According to GGA-PBEsol, Mn1 Pt1 Si1 in F-43m has an electronic DOS in a window of about ±0.2 eV centered on the Fermi energy of 0.358 states/eV per atom, a mean magnitude of the group velocity on the Fermi surface of 5.547 10⁵ m/s, a near-EF spin polarization of 65.88 % and a maximum site-projected spin moment of 3.084 μ_B.
At the RPBE level, Si2 Ti1 Zr1 in Pmmn shows an electronic DOS in a window of about ±0.2 eV centered on the Fermi energy of 0.446 states/eV per atom.
According to GGA-PBE, Ga1 Se4 Ta1 in Cmmm has an electronic DOS in a window of about ±0.2 eV centered on the Fermi energy of 0.191 states/eV per atom.
According to GGA-PBE, AlB2-type vanadium diboride in P6/mmm ([1-100] axis strained uniaxially by +0.8%) has an electronic DOS in a window of about ±0.2 eV centered on the Fermi energy of 0.412 states/eV per atom, a mean magnitude of the group velocity on the Fermi surface of 4.815 10⁵ m/s, a strain energy per atom of 0.963 meV atom⁻¹ and a tension-positive uniaxial stress of 4.937 GPa.
At the r2SCAN+rVV10 level, Sn5Ge2Si3 in R3m (+3% uniaxial strain along [0001]) shows an electronic DOS in a window of about ±0.2 eV centered on the Fermi energy of 0.096 states/eV per atom.
According to LAK, Ge3 Sn1 in Fm-3m has an electronic DOS in a window of about ±0.2 eV centered on the Fermi energy of 0.523 states/eV per atom and a mean magnitude of the group velocity on the Fermi surface of 12.48 10⁵ m/s.
At the r²SCAN level, Ag2 In1 Sn1 in P3m1 (+2% equibiaxial strain in (0001), other strain components zero) (remark: doubtful) shows an electronic DOS in a window of about ±0.2 eV centered on the Fermi energy of 0.326 states/eV per atom.
At the DFT-LDA level, O4 V1 W1 in Cmmm (biaxially strained by +2% in the (001) plane) shows an electronic DOS in a window of about ±0.2 eV centered on the Fermi energy of 0.531 states/eV per atom, a strain energy per atom of 13.66 meV atom⁻¹ and an average in-plane stress (σxx + σyy)/2 (tensile > 0) of 11.18 GPa.